Calculated properties

reaction cyclo[CH2CH2CH2CHCHCH]* → chd* + H* on Si-terminated tetragonal MoSi2(112), chd: 1,3-cyclohexadiene by RPBE//rev-vdW-DF2 (remark: not checked against measurements) -> reaction energy with each species adsorbed separately -0.25 eV
clean Ru(0001) surface, reaction SiMe2(tBu)(NMe2) → SiMe2(tBu)* + NMe2* (SiMe2(tBu)(NMe2) = (tert-butyl)(dimethylamino)dimethylsilane), surface cell area 1.01 nm² by r²SCAN+rVV10 (remark: not checked against measurements) -> reaction energy from the separated reactants to the adsorbed products, with the surface annealed -2.34 eV
reaction AlH2(dmap)* → AlH2* + dmap* on Al/Ni-terminated NiAl(110), dmap: 1-dimethylamino-2-propoxide by r²SCAN+rVV10//rev-vdW-DF2 (remark: this method puts whole depositions too far uphill) -> reaction energy with each species adsorbed separately 0.79 eV
amorphous Al₂O₃ surface with an OH density of 7.2 nm⁻², reaction [CH3S]* + MoCl5 → Cl* + [CH3S]MoCl4 at a full inhibitor layer of methanethiol (bound by MeSH + OH* → CH3S* + H2O; 4.5 per nm²), surface cell area 1.11 nm² by r²SCAN+rVV10 (remark: not checked against measurements; one patch of a glass that a learned potential made; the slab has a lower form) -> net reaction energy with reactants and products at infinite separation -0.90 eV